First-principles data

Crystal & Space group & Method & ε∞ & Phonon contribution to the static permittivity & Optical index n & n_max − n_min & Below-gap reflectance & High-frequency polarizability α∞ [Å³ per formula unit] \\
\hline
BaSn2F6 & #15 & r²SCAN & 2.86 & 11.8 & 1.69 & 0.069 & 0.066 & 15.1 \\